First-principles data

Compound; Symmetry; Theory; Remark; CoSbS–CoSbTe mixing energy (P21/c endmembers as reference) [meV atom⁻¹]
Co2Sb2TeS; P21; DFT (LDA); doubtful: it includes the strain energy of another functional's geometry; 76.87